DFT results

Task: estimate the PET-MAD-S 1.6 (machine-learned potential) result for orthorhombic Mg5STe4 (space group No. 44).
Answer: Debye temperature from elastic wave velocities 212.4 K